Crystal & Space group & Functional & Unscreened plasma frequency [eV] & Root-mean-square Fermi velocity [×10⁵ m/s] & ρ$_{0λ}$ product [×10⁻¹⁶ Ω m²] & ħω_p,min [eV] & ω$_{p}$,max [eV] & Resistivity–mean free path product along the best axis [×10⁻¹⁶ Ω m²] \\
\hline
B$_{2}$Hf$_{2}$In & Cmmm & DFT-r2SCAN & 4.38 & 6.10 & 16.9 & 4.13 & 4.79 & 14.0 \\
CdGe$_{2}$Tm$_{2}$ & P4/mbm & DFT-r2SCAN & 3.12 & 5.53 & 29.4 & 2.85 & 3.60 & 20.5 \\
Pd3InBi2 & Cmcm & DFT-r2SCAN & 4.58 & 6.02 & 16.0 & 4.46 & 4.74 & 15.7 \\
BaMg$_{4}$Sn$_{8}$ & I4/mmm & DFT-r2SCAN & 5.19 & 7.43 & 15.0 & 5.10 & 5.23 & 14.5 \\
As$_{3}$CaNi$_{4}$ & P4/mmm & DFT-r2SCAN & 4.47 & 4.10 & 10.7 & 3.76 & 4.79 & 9.62 \\
Co$_{8}$V & I4/mmm & DFT-r2SCAN & 4.70 & 3.87 & 9.50 & 4.45 & 5.17 & 7.94 \\
AuRh$_{2}$Zr & P4/mmm & DFT-r2SCAN & 4.26 & 3.97 & 12.2 & 3.99 & 4.39 & 11.1 \\
HfNi$_{2}$Ta$_{3}$ & Fmm2 & DFT-r2SCAN & 3.52 & 2.69 & 11.5 & 3.22 & 3.68 & 10.4 \\
CuNiRh & P2$_{1}$/m & DFT-r2SCAN & 5.14 & 3.75 & 8.08 & 4.64 & 5.72 & 6.89 \\
ZrNiC & P-62m & DFT-r2SCAN & 1.71 & 2.65 & 51.8 & 1.38 & 2.23 & 36.7 \\
FNiO$_{3}$Sr$_{2}$ & I4mm & r²SCAN+U & 0.88 & 1.19 & 97.1 & 0.18 & 1.07 & 66.6 \\
Cr$_{5}$Rh$_{6}$Ru & Immm & DFT-r2SCAN & 3.94 & 2.92 & 10.9 & 3.75 & 4.21 & 9.28 \\
Pd2Pt5Bi & Pbam & DFT-r2SCAN & 3.36 & 2.82 & 13.9 & 3.04 & 3.61 & 13.2 \\
InNi$_{2}$Zr$_{2}$ & Cmmm & DFT-r2SCAN & 4.33 & 4.47 & 12.5 & 2.98 & 5.52 & 8.01 \\
CoFe$_{2}$Si & P4mm & DFT-r2SCAN & 3.52 & 4.31 & 17.8 & 0.78 & 4.27 & 12.1 \\
Ga$_{2}$Zn$_{7}$ & P$\bar{3}$1m & DFT-r2SCAN & 9.60 & 14.1 & 7.91 & 8.45 & 10.13 & 7.36 \\